{"compound": "Sn4SSe3", "space_group": "Cmmm", "method": "SOGGA", "enthalpy of formation [eV/atom]": -0.45}
{"compound": "tetragonal Sr₃AsClBr₂", "space_group": "P4/mmm, no. 123", "method": "r2SCAN meta-GGA", "enthalpy of formation [eV/atom]": -2.24}
{"compound": "triclinic Ta₂Ga₃", "space_group": "P1̄, no. 2", "method": "r2SCAN meta-GGA", "enthalpy of formation [eV/atom]": -0.18}
{"compound": "hexagonal CaLiP", "space_group": "P6₃/mmc, no. 194", "method": "DFT-LDA", "enthalpy of formation [eV/atom]": -1.09}
{"compound": "trigonal Ca₂YS₃", "space_group": "P3̄m1, no. 164", "method": "RPA@r2SCAN", "enthalpy of formation [eV/atom]": -2.41}
{"compound": "tetragonal Zn₂VSe₄", "space_group": "I4̄, no. 82", "method": "DFT (PBEsol)", "enthalpy of formation [eV/atom]": -0.48}
{"compound": "trigonal Sn₃SSe₂Te₃", "space_group": "P3m1, no. 156", "method": "HSE06 hybrid DFT", "remark": "doubtful: it includes the strain energy of another functional's geometry", "enthalpy of formation [eV/atom]": -0.20}
{"compound": "orthorhombic PbCd₂SnSe₄", "space_group": "Fmmm, no. 69", "method": "DFT (PBEsol)", "enthalpy of formation [eV/atom]": -0.47}
{"compound": "Ta2NbSe4", "space_group": "Pm", "method": "r2SCAN meta-GGA", "enthalpy of formation [eV/atom]": -0.90}
{"compound": "MoMnFeZn", "space_group": "F-43m", "method": "DFT (PBEsol)", "enthalpy of formation [eV/atom]": 0.08}
{"compound": "Cs4HgP2", "space_group": "R-3m", "method": "r2SCAN meta-GGA", "enthalpy of formation [eV/atom]": -0.48}
{"compound": "tetragonal La₂RhPt₃Sn₄", "space_group": "P4̄m2, no. 115", "method": "r2SCAN meta-GGA", "enthalpy of formation [eV/atom]": -0.95}